DFT results

* ZnAuSb in No. 186, under biaxial strain of +3% in the (0001) plane: r2SCAN D(E) averaged from about 0.2 eV below to about 0.2 eV above E$_{F}$ 0.283 states/eV per atom
* In$_{3}$GaP$_{4}$ in No. 38, under biaxial strain of +0.75% in the (001) plane: r2SCAN directional harmonic mean hole mass ⟨1/m$_{h}$*⟩⁻¹ 0.188 m_0, strain-induced change in total energy 0.846 meV per atom, ⟨σ$_{∥}$⟩ (tension positive) 0.765 GPa
* hexagonal lanthanum oxysulphide: HSE06 calculated direct gap E$_{g}$,dir 4.416 eV
* InGa3Sb3As in R3m, -1% uniaxial strain along [11-20]: vdW-DF2 average volume per atom 32.7 Å3/atom
* Ca$_{5}$Ag$_{4}$Al in No. 123: PBEsol average volume per atom 24.3 Å3/atom
* CoPd3 in I4/mmm: LDA average volume per atom 13.3 Å3/atom
* SrMnSb$_{2}$ in No. 129, under biaxial strain of +0.75% in the (001) plane: PBEsol (remark: doubtful: so small a gap may close between the k-points) calculated VBM–CBM gap 0.04 eV
* Nb$_{2}$Ge$_{3}$ in No. 12: PBEsol calculated VBM–CBM gap 0.00 eV
* Ca4Cu8SiGeAs6 in I-42m: r2SCAN+SOC D(E) averaged from about 0.4 eV below to about 0.4 eV above E$_{F}$ 0.269 states/eV per atom
* Zn$_{2}$CdHg$_{2}$Se$_{2}$Te$_{3}$ in No. 1, P1 atomic arrangement with 59% mixed pairs: r2SCAN (remark: doubtful: it includes the strain energy of another functional's geometry) energy relative to the Cm ordering with 54% unlike pairs 0.525 meV per atom
* CoIn$_{2}$TiO$_{6}$ in No. 146: CHGNet 0.3.0 (machine-learned potential) average volume per atom 11.9 Å3/atom
* yttrium trifluoride in No. 194: HSE06 calculated direct gap E$_{g}$,dir 9.879 eV, directional harmonic mean hole mass ⟨1/m$_{h}$*⟩⁻¹ 2.288 m_0
* lanthanum orthoantimonate in No. 88: HSE06 electron effective mass m* 0.46 m_0
* distrontium stannate in No. 138, -0.5% strain applied along the [001] axis: PBEsol strong-absorption edge at α = 10 × 10⁴ cm⁻¹ 4.045 eV, 589 nm reflectivity 12.56 %, refractive index at 589 nm 2.098, Im(ñ) at 589 nm 0.000, refractive index at 193 nm 2.304, Im(ñ) at 193 nm 0.926
* C$_{7}$H$_{10}$N$_{2}$O$_{2}$ in No. 2: r2SCAN+rVV10 calculated VBM–CBM gap 4.77 eV
* InSH in No. 6, under uniaxial strain of +2% in the [001] direction, other dimensions fixed: r2SCAN+D3(BJ) strain-induced change in total energy 1.503 meV per atom, uniaxial stress σ (positive in tension) 1.227 GPa